Calculated properties

* Al5P4As in Imm2, -3% uniaxial strain along [100]: PBE+D3(BJ) electron effective mass m* 0.33 mₑ
* Li2GeTeO6 in R3, no. 146, (0001) biaxial strain, ε_∥ = +2%, ε_⊥ = 0: PBE+D3(BJ) electron effective mass m* 0.55 mₑ
* K2LiVS4 in Fddd, no. 70, -2% (001) biaxial strain: PBEsol electron effective mass m* 1.57 mₑ
* GeSn5N8 in F-43m, no. 216, +3% [001] uniaxial strain, lateral dimensions fixed: SCAN electron effective mass m* 0.10 mₑ
* calcium metaantimonate in P-31m, no. 162, keeping the PbSb2O6 lattice: PBE electron effective mass m* 0.40 mₑ
* TiF2Cl2 in Cmmm, no. 65, -1% (010) biaxial strain: r²SCAN (remark: doubtful) electron effective mass m* 1.43 mₑ
* BaCdAsF in P4/nmm, no. 129, +1% axial strain in the [001] direction: rev-vdW-DF2 electron effective mass m* 0.19 mₑ
* CaSnO2 in Pmma, no. 51: LDA electron effective mass m* 0.22 mₑ
* GaAlAs2 in Cm, no. 8, +2% (001) biaxial strain: PBEsol+D3(BJ) electron effective mass m* 0.07 mₑ
* 33R-silicon carbide in R3m, no. 160, -3% axial strain in the [11-20] direction: GFN1-xTB (tight binding) electron effective mass m* 0.57 mₑ [measured: unstrained SiC (alpha, wurtzite, P63mc): electron mass = 0.6 m_e (300 K)]
* Mg2Zn3O5 in R-3m, no. 166, at 9 GPa: r²SCAN electron effective mass m* 0.30 mₑ
* titanium dioxide in P3221, no. 154: PBEsol+U electron effective mass m* 1.41 mₑ [measured: TiO2 (anatase, I41/amd): electron mass = 1 m_e (smallest effective mass, slightly oxygen-deficient)]
* CdZn6Se3Te4 in R3m, no. 160: r²SCAN electron effective mass m* 0.12 mₑ
* ZnGeO2 in Cmc21, no. 36: LDA electron effective mass m* 0.35 mₑ
* Cd3SSe2 in I-4m2, no. 119: optB88-vdW electron effective mass m* 0.07 mₑ
* K2Li8TaNbO10 in P1, no. 1, (010) biaxial strain, ε_∥ = +1.6%, ε_⊥ = 0: LDA (remark: doubtful) electron effective mass m* 5.38 mₑ
* GaAlS3 in R-3, no. 148: LDA (remark: doubtful) electron effective mass m* 0.56 mₑ
* tetragonal SrSnO3 in I4/mcm, -3% biaxial strain in the (100) plane: r²SCAN electron effective mass m* 0.31 mₑ
* clinoenstatite (magnesium metasilicate) in P21/c, no. 14, +1.6% (010) biaxial strain: r²SCAN electron effective mass m* 0.43 mₑ
* WMo3S8 in P-6m2, +1.5% uniaxial strain along [11-20], other dimensions held: r²SCAN (remark: doubtful) electron effective mass m* 0.63 mₑ
* beta-yttrium pyrosilicate, +3% axial strain in the [001] direction: PBEsol electron effective mass m* 0.49 mₑ
* BaAl2B2O7 in R32, -3% biaxial strain in the (0001) plane: revPBE+D3 electron effective mass m* 0.56 mₑ
* ScInO3 in R-3c, no. 167: PBE electron effective mass m* 0.35 mₑ
* W2Mo2Se3Te5 in P3m1, no. 156: LDA (remark: doubtful: the gap is so narrow that the bands may be inverted) electron effective mass m* 0.68 mₑ
* 2H-InCuO2, at 3 GPa: PBE electron effective mass m* 0.48 mₑ
* KLaHfTiO6 in Pmm2, no. 25, +1.2% (100) biaxial strain: PBEsol electron effective mass m* 1.26 mₑ
* K2TaNbO6 in R3m, no. 160, -2.25% (0001) biaxial strain: rev-vdW-DF2 electron effective mass m* 0.43 mₑ
* LiBiBr4, two-dimensional (2D) nanosheet: LDA+SOC electron effective mass m* 0.47 mₑ
* NaP2BiSe6 in P21, no. 4, +1% (001) biaxial strain: PBE electron effective mass m* 1.13 mₑ
* Sc2GaAlN4 in Cm, no. 8: PBE electron effective mass m* 0.41 mₑ
* Hf3ZrO8 in C2/m, no. 12: PBE electron effective mass m* 0.79 mₑ
* Sr4Nb2O9 in P-3m1, no. 164: r²SCAN electron effective mass m* 0.83 mₑ